First-principles data

Compound; Symmetry; Theory; D_calc [g/cm³]; Energy above the convex hull of competing phases [meV/atom]; Cohesive energy E_c [eV atom⁻¹]
orthorhombic MgCdSeS; Pca21, no. 29; r2SCAN; 4.02; 36; 3.25
SrZn2O3; Immm; r2SCAN; 5.99; 33; 4.27
orthorhombic Pb3SiO8; Immm, no. 71; r2SCAN; 8.67; 172; 4.26
MgCuAs; P4/nmm; r2SCAN; 5.50; 22; 3.25